First-principles data

ZrO2 + 6.25 at.% Ti (cation basis), orthorhombic Pbca, antipolar, lattice-matched to the polar phase's (111) plane under +2% biaxial strain, own minimum-energy orientation, cation disorder from a single Zr30Ti2O64 SQS by r²SCAN+rVV10 → effective coordination number (ECN) of Ti 6.0, mean bond length around Ti 2.047 Å, effective coordination number (ECN) of Zr 6.8, mean bond length around Zr 2.162 Å, effective coordination number (ECN) of O 3.4, mean bond length around O 2.151 Å
perovskite-type CaTiO3, stress-free Pnma structure by r²SCAN+rVV10 (remark: not checked against measurements) → ECN of Ti 6, maximum atomic displacement of Ti relative to its ideal position 0.00 Å, maximum atomic displacement of O relative to its ideal position 0.44 Å
Sc-substituted anatase TiO2 with 2 Sc on the Ti sublattice and 1 vacancy on the O sublattice per 16 f.u., most stable of the arrangements considered, mechanically free, symmetry Pm by r²SCAN+rVV10 (remark: not checked against measurements) → ECN of Ti 5.7, maximum atomic displacement of Ti relative to its ideal position 0.25 Å, maximum atomic displacement of O relative to its ideal position 0.44 Å
TiO2:Al (rutile, 2 Al_Ti + 1 V_O in 16 f.u.), lowest arrangement found, (110) film strained 50% of the way to the lattice of RuO2, space group Cm by r²SCAN+rVV10 (remark: not checked against measurements; the rutile cell can't hold a distortion that may lower it; for one orientation of the dopants) → ECN of Ti 5.5, maximum atomic displacement of Ti relative to its ideal position 0.42 Å, maximum atomic displacement of O relative to its ideal position 0.19 Å
perovskite SrTiO3, (111) film clamped to the lattice of LaNiO3, space group C2/m by r²SCAN+rVV10 (remark: not checked against measurements) → ECN of Ti 6, maximum atomic displacement of Ti relative to its ideal position 0.00 Å, maximum atomic displacement of O relative to its ideal position 0.19 Å
perovskite-type SrTiO3, (110) film at -3% biaxial strain, space group Imm2 by r²SCAN+rVV10 (remark: not checked against measurements) → ECN of Ti 6, maximum atomic displacement of Ti relative to its ideal position 0.04 Å, maximum atomic displacement of O relative to its ideal position 0.24 Å
antipolar orthorhombic (Pbca) Hf0.5Zr0.5O2 with Ti on 6.25% of the cation sites, clamped to the polar phase's (111) plane at -1% biaxial strain, in its own lowest orientation, one quasi-random Hf15Zr15Ti2O64 cell by r²SCAN+rVV10 → effective coordination number (ECN) of Ti 6.4, mean bond length around Ti 2.039 Å, effective coordination number (ECN) of Hf 6.9, mean bond length around Hf 2.128 Å, effective coordination number (ECN) of Zr 6.8, mean bond length around Zr 2.140 Å
tetragonal polymorph of HfO2 (P42/nmc) with titanium replacing 6.25% of the host cations, lattice-matched to the polar phase's (111) plane under -3% biaxial strain, own minimum-energy orientation, cation disorder from a single Hf30Ti2O64 SQS by r²SCAN+rVV10 (remark: the tetragonal cell is distorted, and is tetragonal only on average) → effective coordination number (ECN) of Ti 4.6, mean bond length around Ti 1.917 Å, effective coordination number (ECN) of Hf 6.3, mean bond length around Hf 2.117 Å, effective coordination number (ECN) of O 3.1, mean bond length around O 2.103 Å
TiO2:Al (rutile, 2 Al_Ti + 1 V_O in 16 f.u.), lowest arrangement found, stress-free, space group Fmm2 by r²SCAN+rVV10 (remark: not checked against measurements) → ECN of Ti 5.6, maximum atomic displacement of Ti relative to its ideal position 0.39 Å, maximum atomic displacement of O relative to its ideal position 0.18 Å
beryllium- and fluorine-doped TiO2 anatase (1 Be in place of titanium and 2 F in place of oxygen in 16 formula units), most stable configuration found, fully relaxed cell, P1 symmetry by r²SCAN+rVV10 (remark: not checked against measurements) → ECN of Ti 5.9, maximum atomic displacement of Ti relative to its ideal position 0.14 Å, maximum atomic displacement of O relative to its ideal position 0.17 Å, maximum atomic displacement of F relative to its ideal position 0.07 Å
anatase TiO2 with 1 Mg for Ti and 2 Ta for Ti in 8 formula units, lowest arrangement found, stress-free, space group Cm by r²SCAN+rVV10 (remark: not checked against measurements) → ECN of Ti 5.9, maximum atomic displacement of Ti relative to its ideal position 0.09 Å, mean bond distance around Mg 2.037 Å, minimum bond length around Mg 1.985 Å, ECN of Mg 5.8, maximum atomic displacement of Mg relative to its ideal position 0.04 Å
Ti-doped Pbcn HfO2 (6.25 cat.% Ti), zero stress, one Hf30Ti2O64 special quasirandom structure (SQS) by r²SCAN+rVV10 → effective coordination number (ECN) of Ti 5.6, mean bond length around Ti 1.969 Å, effective coordination number (ECN) of Hf 5.8, mean bond length around Hf 2.079 Å, effective coordination number (ECN) of O 2.9, mean bond length around O 2.071 Å
anatase TiO2:Be,Ta (1 Be and 2 Ta at Ti sites, 16-formula-unit cell), most stable configuration found, fully relaxed cell, P1 symmetry by r²SCAN+rVV10 (remark: not checked against measurements) → ECN of Ti 5.9, maximum atomic displacement of Ti relative to its ideal position 0.07 Å, mean bond distance around Be 1.560 Å, minimum bond length around Be 1.537 Å, ECN of Be 3, maximum atomic displacement of Be relative to its ideal position 0.88 Å